{"formula": "gas-phase dissociation ScH(vinyl)2⁻ (rearranged) → Sc(vinyl)2⁻ (rearranged) + H", "xc": "ωB97M-V//ωB97X-D3(BJ)", "remark": "not checked against measurements", "dissociation energy at 0 K [eV]": 3.16}
{"formula": "amorphous HfO₂ surface with an OH density of 6.7 nm⁻²", "case": "reaction O-[C3H9Si]* + HfCp2Cl2 → O-Hf(C5H5)2Cl* + [C3H9Si]Cl (HfCp2Cl2 = dichlorobis(cyclopentadienyl)hafnium) at a full inhibitor layer of (dimethylamino)trimethylsilane (bound by SiMe3(NMe2) + H* → SiC3H9* + C2H7N; 2.5 per nm²), 1.19 nm² cell, gas at 10 Pa", "xc": "transition-state theory on rev-vdW-DF2//r2SCAN+rVV10", "remark": "not checked against measurements; a higher saddle may lie on the way; an unconfirmed saddle; one patch of a glass that a learned potential made; with estimated vibrations", "log10 of the rate constant of the reaction from the adsorbed state in s⁻¹ (250 °C)": -19.6}